DFT results

According to rev-vdW-DF2//r2SCAN+rVV10, the reaction Ga(C2H5)2* → GaH(C2H5)* + C2H4(g) (β-hydride elimination; the group's β H atom goes to the Ga atom that bore the alkyl) at the two atoms of one dimer (Ge-Ga(C2H5)2 and Ge-H) on otherwise H-passivated Ge(001)-2×1 surface (2.56 nm² surface cell) (remark: not checked against measurements) has an energy of reaction to the separated products of 1.36 eV, a reaction energy to the adsorbed products, before desorption of 0.85 eV and a product desorption energy of 0.51 eV.
At the HSE06-D3(BJ)//r2SCAN+rVV10 level, the ligand transfer F* + BI3 → I* + BFI2, which hands I to a top Al atom (originally bonded to 3 O and 3 F) on fluorine-passivated α-Al₂O₃(0001) with 15.3 fluorine atoms per nm² (1.37 nm² surface cell) (remark: not checked against measurements; a surface atom is also pulled from its site) shows a reaction energy before product desorption, relative to the separated reactants of 1.46 eV.
According to RPBE//rev-vdW-DF2, the elementary step HCOOH* ⟶ COOH* + H* on an Ir(211) surface precovered with hexafluoroacetylacetonate at 1.6 nm⁻² (1.82 nm² cell, hfac: hexafluoroacetylacetonate) (remark: not checked against measurements) has a reaction energy at infinite separation of the adsorbed species of -0.80 eV.
At the r2SCAN on r2SCAN+rVV10 geometries level, the reaction Zn-O + HCl → Zn-Cl + H-O of one molecule with one Zn-O bond in vitreous InGaZnO₄ (average of 3 typical bonds) (remark: the same calculation in r2SCAN+rVV10 missed its lab check on reaction energies; a learned potential made the glass; the search is unsure in glasses with a metal; many such bonds gave no path; at some sites the attacked bond doesn't fully break; at some sites it includes a lasting rearrangement of the glass) shows a ΔE_r with respect to the isolated gas molecule and the empty glass host (exothermic if < 0) of 1.04 eV.
At the r2SCAN+rVV10//rev-vdW-DF2 level, the elementary step SiH₄* → SiH₃* + H* on NiSi(111) (Ni/Si termination, CH₂CHCH₂ precoverage 1.7 nm⁻²) (surface cell area 1.16 nm²) (remark: not checked against measurements; it may split as it lands) shows a reaction energy at infinite separation of the adsorbed species of -1.26 eV.
At the optB88-vdW//rev-vdW-DF2 level, the reaction Ru(dmbd)(CO)2* → Ru(CO)2* + dmbd* on Al/Ru-terminated RuAl(110) (dmbd: 2,3-dimethylbutadiene) (remark: this method puts whole depositions too far uphill) shows a reaction energy at infinite separation of the adsorbed species of -0.18 eV.
According to RPBE//rev-vdW-DF2, the reaction Ta(Cp)* → Ta(cyclo[CCHCHCHCH])* + H* on Si-terminated TaSi2(10-12) precovered with 11.8 Si per nm² (surface cell area 1.53 nm²) (remark: this method puts whole depositions too far uphill) has a reaction energy at infinite separation of the adsorbed species of 0.40 eV.
According to rev-vdW-DF2 on r2SCAN+rVV10 geometries, the reaction Si-O + H2S → Si-SH + H-O of one molecule with one Si-O bond in amorphous SiO₂ with one OH group per six Si atoms (Si₃₆O₇₅H₆ model) (one site chosen for a low-lying TS, d(Si–O) = 1.61 Å, ∠Si–O–Si = 140°, 4 O on the attacked Si, 2 Si on the leaving O) (remark: the same calculation in r2SCAN+rVV10 missed its lab check on reaction energies; the glass is a bond-switching model) has a ΔE_r with respect to the isolated gas molecule and the empty glass host (exothermic if < 0) of 0.69 eV.
At the rev-vdW-DF2 level, the reaction Sc(N(CH3)2)* + H* → Sc* + HN(CH3)2* on Sc/Si-terminated ScSi(010) (axes c < a < b) (remark: this method puts whole depositions too far uphill) shows a reaction energy at infinite separation of the adsorbed species of 1.23 eV.
According to rev-vdW-DF2, the reaction CH2OH* → CH2* + OH* on Al/Cu-terminated η2-CuAl(001) (axes b < c < a) (remark: not checked against measurements) has a reaction energy at infinite separation of the adsorbed species of -1.10 eV.
At the RPBE//r2SCAN+rVV10 level, the etch step (*Si)2(*SiF)SiF → the surface without it + SiF2(g) (SiF2 leaving, with its neighbour's F; biaxially strained by +2%) on Si(100)(2×1) with two F atoms per dimer (one on each Si) (1.23 nm² surface cell) (remark: not checked against measurements; for the first to leave a perfect terrace) shows a reaction energy to the adsorbed products, before desorption of 4.31 eV.
At the optB88-vdW//rev-vdW-DF2 level, MeC(NMe)2* + NH₃* → MeC(NMe)(NHMe)* + NH₂* on Co(0001) (HMe-amd: N,N'-dimethylacetamidine, Me-amd: N,N'-dimethylacetamidinate) (remark: not checked against measurements) shows a reaction energy at infinite separation of the adsorbed species of 0.39 eV.